Formula  Space group  Case  Functional  Remark  E_f [eV]
Cd7HgSe7Te  Cm  neutral Se vacancy (site 5 of 7), 32-atom cell, from the pure elements  r²SCAN+rVV10  doubtful: it includes the strain energy of another functional's geometry  3.15